| Compound | Space group | Functional | Result |
|---|---|---|---|
| AuInZrS₃ | Cmcm | r2SCAN meta-GGA | average volume per atom 23 A^3/atom |
| Ba6Cu11F34 | P-1 | r2SCAN+U | ΔHf -2.7 eV atom⁻¹ |
| PtS4F | P-1 | r2SCAN+rVV10 | me* at 22° from b 0.91 m_0; me* (21° from [100]) 0.99 m_0; electron effective mass at 12° from the normal to the ab plane 1.9 m_0 |
| Ca₂Pd₃Ga₄Sn | P-4m2 | r2SCAN meta-GGA | Ca 3d contribution to N(EF) in states per eV per Ca atom 0.37; Pd 4d contribution to N(EF) in states per eV per Pd atom 0.24; Ga 4s contribution to N(EF) in states per eV per Ga atom 0.060; Ga 4p contribution to N(EF) in states per eV per Ga atom 0.50; Sn 5s contribution to N(EF) in states per eV per Sn atom 0.031; Sn 5p contribution to N(EF) in states per eV per Sn atom 0.25 |
| La₈Co₃Ir₂ | C2/m | r2SCAN meta-GGA | number of electrons in occupied 5d states per La atom 2.2; centroid of the occupied La 5d PDOS (EF = 0) -1.94 eV; number of electrons in occupied 4f states per La atom 0.2; centroid of the occupied La 4f PDOS (EF = 0) -1.67 eV; number of electrons in occupied 3d states per Co atom 8.0; centroid of the occupied Co 3d PDOS (EF = 0) -1.45 eV |
| CoRuRh₂ | P4/mmm | r2SCAN meta-GGA | bulk modulus K 257 GPa |
| LaIn2Ga2 | I4/mmm | r2SCAN meta-GGA | reflectance trough wavelength 630 nm; reflectance at the dip 57 % |
| SrCaMnNbO₆ | I-4m2 | r2SCAN+U | average Bader charge of Sr 1.64 e; average Bader charge of Ca 1.66 e; average Bader charge of Mn 1.88 e; average Bader charge of Nb 2.84 e; average Bader charge of O -1.34 e |
| Tl₂CdF₄ | I4/mmm | r2SCAN meta-GGA | average volume per atom 19 A^3/atom |
| Na₂Mg₅(PO₄)₄ | P-1 | HSE06 hybrid DFT | computed direct gap Eg^dir 7.03 eV; computed band-gap energy (incl. SOC) 7.02 eV |
| CuMnIO6 | P42nm | r2SCAN meta-GGA | average volume per atom 11 A^3/atom |
| rock-salt PaAs | - | r2SCAN meta-GGA | bulk modulus K 123 GPa |
| Sr₄BiSe₂ | Cmcm | r2SCAN+rVV10 | net spin moment 0.0 Bohr magnetons per atom |
| Gd2TeSe2 | Immm | HSE06 hybrid DFT | computed band gap 2.1 eV |
| Na₃Sc₂ZrO₆ | C2/m | r2SCAN meta-GGA | shortest Zr–O bond length 2.15 Å; shortest Sc–O bond length 2.16 Å; shortest Na–O bond length 2.41 Å |
| Ag₈Ga₂Al₃ | C2/m | r2SCAN meta-GGA | number of electrons in occupied 3p states per Al atom 2.4; centroid of the occupied Al 3p PDOS (EF = 0) -4.05 eV |